{"compound": "CuCsAs", "space_group": "C2/m, monoclinic", "system": "neutral antisite copper on the arsenic sublattice, 36-atom cell, from the pure elements", "method": "r2SCAN+SOC", "remark": "doubtful: it includes the strain energy of another functional's geometry", "ΔE_f [eV]": 2.24}
{"compound": "Al2Ti", "space_group": "P63/mmc, hexagonal", "system": "(10-10) surface, 13.2 Å film", "method": "HSEsol", "electronic DOS in a window of about ±0.2 eV centered on the Fermi energy [states/eV per atom]": 0.323}
{"compound": "Zn6AgTi", "space_group": "P4/mmm, tetragonal", "system": "substitutional scandium on the titanium site, 1 in 4", "method": "r2SCAN meta-GGA", "substitution energy [eV]": -0.38}
{"compound": "Zr6N2O", "space_group": "Pnnm, orthorhombic", "system": "neutral missing nitrogen atom, 36-atom cell", "method": "r2SCAN meta-GGA", "electronic DOS in a window of about ±0.4 eV centered on the Fermi energy [states/eV per atom]": 0.636}